Calculated properties

the study of doping limits (r2SCAN, against HSE06's band edges) predicts that orthorhombic magnesium germanium nitride has a p-type doping limit above the VBM of 1.15 eV and an n-type dopability limit below the conduction-band minimum (CBM) of 0.73 eV.

the study of doping limits (r2SCAN+rVV10, against HSE06's band edges) gives rhombohedral RhRbTe2 (R-3m) a p-type doping limit above the VBM of -0.65 eV and an n-type dopability limit below the conduction-band minimum (CBM) of 0.65 eV.